Simulation summary

Calculations on PtTe2 (space group P-3m1) (-2.4% biaxial strain in the (0001) plane, other dimensions held) with rev-vdW-DF2 (remark: without LO-TO splitting) yield a top zone-centre optical mode of 176 cm-1.
With DFT-PBEsol, we obtain for wurtzstannite ZnCu2SiSe4 a maximum zone-centre vibrational frequency of the computational cell of 407.4 cm-1.
Calculations on rhombohedral AlGa5InAs7 (space group R3m) with GFN1-xTB (tight binding) yield a volume per atom of 23.7 Å3/atom.
Calculations on monoclinic Pd2LaBaP2 (space group C2/m) with HISS yield a volume per atom of 22.6 Å3/atom.
With DFT-HSE06, we obtain for tetragonal TiHf2In (space group P4/mmm) a density of states within about 0.2 eV of the Fermi energy of 0.588 states/eV per atom and a mean Fermi speed of 4.392 10⁵ m/s.
Calculations on cubic Sn2Ni (space group Fm-3m) with DFT-HSE06 yield a formation energy of -0.19 eV/atom.
Calculations on tetragonal ZnAuPd (space group I4mm) (+2.25% isotropic strain within the (001) plane) with DFT (LDA) yield a density of states within about 0.2 eV of the Fermi energy of 0.337 states/eV per atom, a mean Fermi speed of 8.207 10⁵ m/s, an E(ε) − E(0) of 3.039 meV/atom and an average in-plane stress (σxx + σyy)/2 (tensile > 0) of 1.683 GPa.
Calculations on tetragonal InGa2Rh (space group I-4m2) with HISS yield a density of states within about 0.2 eV of the Fermi energy of 0.471 states/eV per atom and a mean Fermi speed of 6.179 10⁵ m/s.
Calculations on dhcp Pd (+1.6% uniaxial deformation along [11-20], cell otherwise fixed) with GFN1-xTB (tight binding) (remark: without LO-TO splitting) yield a top zone-centre optical mode of 184 cm-1.
With MACE-MPA-0+D3(BJ) (machine-learned potential), we obtain for chalcopyrite-type ZnSiP2 (+0.5% isotropic strain within the (001) plane) a volume per atom of 19.0 Å3/atom.
Calculations on trigonal ordered PbGe0.75Sn0.25 (space group P3m1) with DFT-r2SCAN yield a volume per atom of 33.5 Å3/atom.
With DFT-PBEsol, we obtain for triclinic Ga6N2P2SbAs (space group P1) a volume per atom of 18.2 Å3/atom.
With TM, we obtain for rhombohedral ordered NbGe0.5Sn0.5 (space group R-3m) (at the lattice parameters of Pb2GeSn) a density of states within about 0.2 eV of the Fermi energy of 1.166 states/eV per atom.
With SCAN+rVV10, we obtain for rhombohedral ordered Sr0.5Ca0.5CO3 (space group R-3) (remark: doubtful: the cell and its end members may not have kept one structure) an enthalpy of mixing ΔH_mix from the R-3c end members CaCO3 and SrCO3 of -4.740 meV/atom.
Calculations on monoclinic ordered Sn0.2Si0.7Ge0.1 (space group Cm) with DFT-HSE06 yield a formation energy of 0.09 eV/atom.
With N12, we obtain for NaCaBN2 (space group I-4m2) a lowest zone-centre optic mode frequency (negative when imaginary) of 130.8 cm-1, a mean clamped-ion dielectric constant of 2.977, a directionally averaged long-wavelength refractive index of 1.726 and a Δn (ne − no) of 0.174.